SnGa₃Zn₂ (Cmcm, No. 63); DFT (r2SCAN); Re εr at 633 nm wavelength: -48; imaginary permittivity ε″ at 633 nm: 24
C18H28MnN6O2S2 (P-1); r2SCAN+rVV10 shifted to the HSE06 gap; photon energy hν at the 1 per micron onset of direct absorption: 5.10 eV; computed blueshift of the absorption onset from the bandgap: 1.14 eV; photon energy hν at the 10 per micron onset of direct absorption: 5.15 eV; 589 nm absorption coefficient due to k-conserving transitions: 0.00 per μm; ideal solar cell efficiency for a 0.5 μm thick absorber with direct absorption only: 0.0 %
Co₂ZrHf₂Si₃ (Cmcm, No. 63); DFT (r2SCAN); mean atoms-in-molecules (AIM) basin volume for Hf: 14.1 Å³; mean atoms-in-molecules (AIM) basin volume for Zr: 14.6 Å³; mean atoms-in-molecules (AIM) basin volume for Co: 13.9 Å³; mean atoms-in-molecules (AIM) basin volume for Si: 17.0 Å³
Co₂Y₃Si₇ (Amm2, No. 38); DFT (r2SCAN); ρλ along the worst axis: 47.3 ×10⁻¹⁶ Ω m²
AmCoCsSe₃ (Cmcm, No. 63); r2SCAN+rVV10; Co-projected spin moment magnitude from a calculation with spin-orbit coupling: 2.32 μ_B; Am-projected spin moment magnitude from a calculation with spin-orbit coupling: 5.67 μ_B; Se-projected spin moment magnitude from a calculation with spin-orbit coupling: 0.14 μ_B
MoWV₆ (Amm2, No. 38); DFT (r2SCAN); ρλ along the worst axis: 15.0 ×10⁻¹⁶ Ω m²
Bi₄O₅Br₂ (P2₁, No. 4); DFT (r2SCAN); shortest Bi–O distance: 2.08 Å; shortest Bi–Br distance: 3.10 Å
WCoLa₃O₆S₃ (P6₃/m, No. 176); DFT (r2SCAN); electron density-of-states effective mass: 8.8 mₑ; conduction band effective density of states Nc at 300 K: 6.5e+20 cm⁻³; energy separation between the two lowest conduction bands: 0.00 eV; effective hole mass: 13 mₑ; valence band DOS mass: 11 mₑ; valence band effective density of states Nv at 300 K: 8.7e+20 cm⁻³
AlNi₃Ca₂P₄ (P-4m2, No. 115); DFT (r2SCAN); ρλ along the worst axis: 50.4 ×10⁻¹⁶ Ω m²
Na3LiTeO5 (P-1); DFT (r2SCAN); r2SCAN band gap without spin-orbit coupling: 3.17 eV
ZrCu2Al5 (I4/mmm); DFT (r2SCAN); interband ε2 at 0.5 eV: 33; interband ε2 at 0.75 eV: 23; interband ε2 at 1 eV: 30; interband ε2 at 1.25 eV: 30; interband ε2 at 1.5 eV: 30; interband ε2 at 2 eV: 25
Heusler InAg₂Nd; DFT (r2SCAN); wavelength of the dip in R(λ): 420 nm; reflectance R(λ_dip): 45 %
Ga₂Mg₂S₅ (P-3m1, No. 164); r2SCAN+rVV10; CBM effective mass: 0.25 mₑ
Sn₃AlIn₂Au₄ (P3m1, No. 156); DFT (r2SCAN); 5d-projected electron count per Au site in the occupied bands: 9.6; occupied Au 5d band centre relative to EF: -5.42 eV; 5s-projected electron count per In site in the occupied bands: 1.3; occupied In 5s band centre relative to EF: -5.67 eV; 5p-projected electron count per In site in the occupied bands: 2.0; occupied In 5p band centre relative to EF: -4.01 eV
Ba3Er2Cu2PtO10 (C2/m); hybrid DFT (HSE06) (remark: 4f moments left out); maximum absolute site-projected moment within Cu spheres: 0.69 μ_B
ScGdRb₂S₄ (P-3m1, No. 164); hybrid DFT (HSE06); computed energy band gap: 3.02 eV